Simulation summary

Q: What does r2SCAN give for AgZnF<sub>4</sub> (space group P4<sub>2</sub>/m, no. 84)?
A: The E<sub>f</sub> is -1.91 eV/atom.

Task: estimate the r2SCAN+rVV10 result for Y<sub>8</sub>Bi<sub>5</sub>Ge<sub>3</sub>Te<sub>24</sub> (space group Cm, no. 8).
Answer: E<sub>f</sub> -0.87 eV/atom

Task: estimate the r2SCAN result for Ca8PbSn3O16 (space group P2/m).
Answer: E<sub>f</sub> -2.64 eV/atom

Q: What does r2SCAN give for La<sub>9</sub>Pt<sub>26</sub>B<sub>10</sub> (space group I4/mmm, no. 139)?
A: The E<sub>f</sub> is -0.93 eV/atom.

Task: estimate the HSEsol result for Ag<sub>16</sub>PbMg<sub>7</sub>Ge<sub>8</sub>Se<sub>32</sub> (space group P1, no. 1).
Answer: E<sub>f</sub> -0.52 eV/atom

Q: What does r2SCAN give for Sr<sub>7</sub>BeTa<sub>32</sub>O<sub>88</sub> (space group P1, no. 1)?
A: The E<sub>f</sub> is -3.19 eV/atom.

Task: estimate the r2SCAN result for Pt3Sn2 (space group Ibam).
Answer: E<sub>f</sub> -0.42 eV/atom

Task: estimate the r2SCAN result for Ti2Cu2GeSi (space group P4/nmm).
Answer: E<sub>f</sub> -0.52 eV/atom

Q: What does r2SCAN give for MgCoGaO4 (space group Imma)?
A: The E<sub>f</sub> is -2.10 eV/atom.

Q: What does r2SCAN0 give for RbCa23Zr3TaO32 (space group Fmm2)?
A: The E<sub>f</sub> is -3.27 eV/atom.

Q: What does HSEsol give for Cs<sub>16</sub>Ag<sub>7</sub>Bi<sub>8</sub>RhBr<sub>48</sub> (space group I4/m, no. 87)?
A: The E<sub>f</sub> is -1.23 eV/atom.

In experiments on SnS (Pnma), the formation enthalpy is -100 kJ/mol (298 K).
Q: What does r2SCAN+rVV10 give for SnS (space group Im-3, no. 204)?
A: The E<sub>f</sub> is -0.32 eV/atom.